When a (100) slab of gold tin antimonide AuSn3Sb (P21/c, No. 14) (9.6 Å thick layer) is calculated with MS-B86bl (remark: doubtful: it includes the strain energy of another functional's geometry), the surface energy per unit area is 0.3 J/m^2.
When the titanium tungsten molybdenum carbide Ti2WMoC4 (C2/m, No. 12) is calculated with SevenNet-l3i5 (machine-learned potential) (remark: without LO-TO splitting), the highest phonon wavenumber at q = 0 (without LO–TO splitting) is 686 cm-1.
We ran HSE06 hybrid DFT on Si and found that its theoretical largest energy gap near the Fermi level is 1.269 eV and its theoretical occupied-unoccupied gap is 1.269 eV. As measured, it has a band gap of 1.1 eV (diamond structure, 0 K).
We ran DFT (PBEsol) on MgNiGa (P-62m) and found that its atomic volume is 14 Å³ per atom.
We ran DFT (PBEsol) on the (100) surface of CsGaP (Immm) (3.8 Å film) and found that its conduction band minimum below the vacuum level is 2.2 eV.
We ran DFT-LDA on a (001) slab of uranium manganese phosphide UMn4P2 (P42/mnm, No. 136) (5.4 Å thick layer) (remark: doubtful) and found that its DOS within ~0.2 eV of EF is 1.920 states/eV per atom, its spin polarization ratio near the Fermi energy is 26.86 % and its maximum local spin moment is 1.696 Bohr magnetons.
When C2Hf2N3Zr3 (I4/mmm, No. 139) is calculated with r2SCAN meta-GGA, the E_f is -1.7 eV atom⁻¹.
We ran r2SCAN meta-GGA on the (110) surface of NiB (I41/amd) (4.1 Å film) and found that its DOS within ~0.2 eV of EF is 0.343 states/eV per atom.
When the (001) surface of V4SbSe8 (F-43m) (5.1 Å film) is calculated with HSE06 hybrid DFT, the total magnetic moment per atom is 0.6 μB/atom.
When a neutral Cu antisite on the Co site (11-fold site) in Co-Pt-Cu-Al compound Co2PtCu4Al3 (P3m1, No. 156) (30-atom host supercell, chemical potentials taken from the elemental phases) is calculated with DFT (PBEsol), the formation energy E_f is -0.5 eV.
When Cu3AgGe4P4S4 (R3m) is calculated with PET-MAD-S 1.6 (machine-learned potential), the θD from the mean sound velocity is 332.3 K.
We ran HSE06 hybrid DFT on a (101) slab of hafnium germanide Hf2Ge (I4/mcm, No. 140) (4.1 Å thick layer) and found that its workfunction is 3.7 eV.
We ran DFT (PBEsol) on Sn substituting for Ta in barium bismuth tantalum oxide Ba2BiTaO6 (R-3, No. 148) (site fraction 1/4) (remark: doubtful) and found that its net spin magnetic moment per cell is 0.310 Bohr magnetons and its maximum local spin moment is 0.019 Bohr magnetons.
When Cr substituting for Pt in L12-ordered Fe3Pt (site fraction 1/8) is calculated with r2SCAN meta-GGA (remark: doubtful), the substitution energy is 1.6 eV.
When the (11-20) surface of SrPtAl2 (R-3m) (10.8 Å film) is calculated with DFT-LDA (remark: doubtful), the DOS within ~0.2 eV of EF is 0.753 states/eV per atom.
We ran HSE06 hybrid DFT on As substituting for N (site 2 of 8) in In5Ga2AlN8 (P3m1) (1 in 24) (remark: doubtful: it includes the strain energy of another functional's geometry) and found that its substitution energy is 1.7 eV.